formula, space group, case, method, remark, density of states N(E) averaged over approximately E_F ± 0.4 eV [states/eV per atom]
Nb2AsP, Cm, -, DFT-r2SCAN, -, 0.256
Hf2Ti6CN7, I4/mmm, "Pb substituting for Ti (next to 1 C and 5 N), 1 in 12", DFT-r2SCAN, -, 0.383
CuAl7, C2/m, "In substituting for Al (site 1 of 4), 1 in 21", PBE+D4, doubtful: the cell isn't fully relaxed, 0.365
Hf3TiC2N2, "P4mm, No. 99", "sulfur substituting for nitrogen (next to 2 Hf and 4 Ti), 1-in-8 replacement", AM05, -, 0.212